Calculated properties

r2SCAN meta-GGA run on SrBi₂SnO₆ [R3] (remark: doubtful) finished: orientationally averaged effective hole mass (harmonic average) = 8.668 m_0
DFT-LDA run on TiSi₂O₆ [C2], +2.4% [010] uniaxial strain (remark: doubtful) finished: orientationally averaged effective hole mass (harmonic average) = 3.712 m_0
TASK run on Al₃Ga₃S₆TeSe₂ [Cm] finished: orientationally averaged effective hole mass (harmonic average) = 0.793 m_0
r2SCAN meta-GGA run on CsGeO₆I [P312] (remark: doubtful: two programs disagree under PBEsol) finished: orientationally averaged effective hole mass (harmonic average) = 2.779 m_0
DFT (PBEsol) run on PbNb₂O₆ [Pmma] finished: orientationally averaged effective hole mass (harmonic average) = 1.353 m_0, median optical transition energy = 5.118 eV
r2SCAN meta-GGA run on KAg3CdC6N6 [P312], +1% biaxial strain in the (0001) plane finished: orientationally averaged effective hole mass (harmonic average) = 0.934 m_0, strain energy = -0.029 meV per atom, mean biaxial stress (tension positive) = 0.147 GPa
r2SCAN meta-GGA run on AgScSe₂ [P3m1] finished: orientationally averaged effective hole mass (harmonic average) = 0.359 m_0
HSE06 hybrid DFT run on C₁₄H₁₄I₆Sn [Cc] (remark: doubtful) finished: orientationally averaged effective hole mass (harmonic average) = 0.971 m_0
r2SCAN meta-GGA run on LaGaN₂ [P3₁21], -3.6% strain along [0001], no Poisson relaxation finished: orientationally averaged effective hole mass (harmonic average) = 1.360 m_0, strain energy = 14.73 meV per atom, σ_uniaxial (tensile > 0) = -8.653 GPa
r2SCAN+D3(BJ) run on COTe [R3m], under an applied pressure of 2 GPa finished: orientationally averaged effective hole mass (harmonic average) = 1.123 m_0
MVS run on HfZrSeO₅ [Pm], -1.5% strain along [010], no Poisson relaxation (remark: doubtful) finished: orientationally averaged effective hole mass (harmonic average) = 0.604 m_0
PBEsol+D3(BJ) run on C₂H₆N₄Se₂ [P2₁/c], +1.5% equibiaxial strain in (001) finished: orientationally averaged effective hole mass (harmonic average) = 1.313 m_0